First-principles data

When monoclinic Ba2Cu2STeSe (Cm) (+2% equibiaxial strain in (001)) is calculated with DFT-HSE06, the longest distance from Ba to its first shell of neighbours is 3.067 Å and the strain normal to the (001) plane is -2.150 %.